First-principles data

[PET-MAD-S 1.6 (machine-learned potential)] LaPd2Ga (11-20) surface (space group P6_3/mmc), 11.0 Å thick: surface energy per unit area = 1.22 J/m²
[GW (G0W0 from r2SCAN)] Cd6S2Se3Te (space group Cm), bismuth at the selenium position (Bi_Se) (site 2 of 3), substitution level 1/9: calculated largest energy gap near the Fermi level = 0.486 eV, calculated E_LUMO − E_HOMO = 0.486 eV
[HSE06] HgZn3STe3 (11-20) surface (space group P3m1), 8.5 Å thick (remark: doubtful: it includes the strain energy of another functional's geometry): surface energy per unit area = 0.08 J/m²
[r²SCAN] Ba3Mg2 (101) surface (space group P4/mmm), 16.8 Å thick: density of states N(E) averaged over approximately E_F ± 0.2 eV = 1.150 states/eV per atom
[HSE06] CoNiAgAl3 (space group I4/mmm): calculated VBM–CBM gap = 0.00 eV
[PBEsol+DMFT] Mn5ZnGa2 (100) surface (space group I4/mmm), 5.6 Å thick: calculated VBM–CBM gap = 0.00 eV
[PBEsol] La3Bi2Te (100) surface (space group Immm), 9.2 Å thick: work function Φ = 3.29 eV
[r²SCAN] CrIr3 (space group Pm-3m), germanium at the chromium position (Ge_Cr), substitution level 1/8: energy of substitution = 1.12 eV